TlPb₂PuCl₈ (space group #10); r2SCAN+U; electron occupation of the 6s subshell per thallium atom 2.0; band center ε_6s − E_VBM of occupied Tl states -3.35 eV; electron occupation of the 6p subshell per thallium atom 0.7; electron occupation of the 6s subshell per lead atom 2.0; band center ε_6s − E_VBM of occupied Pb states -6.84 eV; electron occupation of the 6p subshell per lead atom 1.2
ZrNiIn (space group #51); r²SCAN; electron occupation of the 5p subshell per indium atom 2.4; centre of gravity of the occupied In 5p states with respect to the Fermi energy -2.99 eV
La6As3Te2Se (space group C2/m); r2SCAN+rVV10; electron occupation of the 5d subshell per lanthanum atom 2.0; electron occupation of the 4f subshell per lanthanum atom 0.2; centre of gravity of the occupied La 4f states with respect to the Fermi energy -2.28 eV; electron occupation of the 4s subshell per arsenic atom 1.5; centre of gravity of the occupied As 4s states with respect to the Fermi energy -10.58 eV; electron occupation of the 4p subshell per arsenic atom 3.8
ZrPd12Sn3 (space group P4/mmm); r²SCAN; electron occupation of the 5p subshell per tin atom 2.4; centre of gravity of the occupied Sn 5p states with respect to the Fermi energy -4.42 eV
AgBiSeS (space group #186); r2SCAN+rVV10; electron occupation of the 4d subshell per silver atom 9.8; band center ε_4d − E_VBM of occupied Ag states -3.16 eV; electron occupation of the 6s subshell per bismuth atom 2.0; band center ε_6s − E_VBM of occupied Bi states -10.14 eV; electron occupation of the 6p subshell per bismuth atom 2.2; electron occupation of the 4p subshell per selenium atom 4.8
Rb₂HgTcCl₆ (space group #12); r2SCAN+rVV10; electron occupation of the 4p subshell per rubidium atom 6.0; band center ε_4p − E_VBM of occupied Rb states -9.58 eV; electron occupation of the 5d subshell per mercury atom 10; band center ε_5d − E_VBM of occupied Hg states -4.14 eV; electron occupation of the 4d subshell per technetium atom 5.1; band center ε_4d − E_VBM of occupied Tc states -3.14 eV
Fr₂OsO₂F₄ (space group #12); r²SCAN; electron occupation of the 5d subshell per osmium atom 5.1; band center ε_5d − E_VBM of occupied Os states -4.69 eV; electron occupation of the 2p subshell per oxygen atom 4.7; band center ε_2p − E_VBM of occupied O states -3.46 eV; electron occupation of the 2p subshell per fluorine atom 5.6; band center ε_2p − E_VBM of occupied F states -4.25 eV
Hf₅Ti (space group #44); r²SCAN; electron occupation of the 5d subshell per hafnium atom 3.1; centre of gravity of the occupied Hf 5d states with respect to the Fermi energy -1.69 eV; electron occupation of the 3d subshell per titanium atom 2.9; centre of gravity of the occupied Ti 3d states with respect to the Fermi energy -1.23 eV
La₂CuSn (space group #11); r²SCAN; electron occupation of the 5s subshell per tin atom 1.4; centre of gravity of the occupied Sn 5s states with respect to the Fermi energy -7.28 eV; electron occupation of the 5p subshell per tin atom 3.1; centre of gravity of the occupied Sn 5p states with respect to the Fermi energy -1.82 eV
NaLu(SeO₄)₂ (space group #12); r²SCAN; electron occupation of the 2p subshell per oxygen atom 4.9; band center ε_2p − E_VBM of occupied O states -2.23 eV
NiCo₃Cr₈S₁₆ (space group #160); r²SCAN; electron occupation of the 3p subshell per sulfur atom 4.7; band center ε_3p − E_VBM of occupied S states -3.29 eV
MnFe₆Co₅ (space group #65); r²SCAN; electron occupation of the 3d subshell per manganese atom 5.9; centre of gravity of the occupied Mn 3d states with respect to the Fermi energy -1.82 eV; electron occupation of the 3d subshell per iron atom 6.7; centre of gravity of the occupied Fe 3d states with respect to the Fermi energy -3.08 eV; electron occupation of the 3d subshell per cobalt atom 7.8; centre of gravity of the occupied Co 3d states with respect to the Fermi energy -2.75 eV
Rb2SnW3O12 (space group C2); r²SCAN; electron occupation of the 4p subshell per rubidium atom 6.0; band center ε_4p − E_VBM of occupied Rb states -8.79 eV; electron occupation of the 5s subshell per tin atom 0.6; band center ε_5s − E_VBM of occupied Sn states -6.40 eV; electron occupation of the 5p subshell per tin atom 0.8; band center ε_5p − E_VBM of occupied Sn states -3.86 eV
NiCoMnS₃ (space group #11); r2SCAN+rVV10; electron occupation of the 3d subshell per nickel atom 8.7; centre of gravity of the occupied Ni 3d states with respect to the Fermi energy -2.37 eV; electron occupation of the 3d subshell per cobalt atom 7.6; centre of gravity of the occupied Co 3d states with respect to the Fermi energy -2.65 eV; electron occupation of the 3d subshell per manganese atom 5.5; centre of gravity of the occupied Mn 3d states with respect to the Fermi energy -3.22 eV
AgNb₂Te₄ (space group #6); r2SCAN+rVV10; electron occupation of the 5p subshell per tellurium atom 4.2; centre of gravity of the occupied Te 5p states with respect to the Fermi energy -2.95 eV
La₈CoGa₂ (space group #12); r²SCAN; electron occupation of the 4s subshell per gallium atom 1.2; centre of gravity of the occupied Ga 4s states with respect to the Fermi energy -5.86 eV; electron occupation of the 4p subshell per gallium atom 2.1; centre of gravity of the occupied Ga 4p states with respect to the Fermi energy -1.37 eV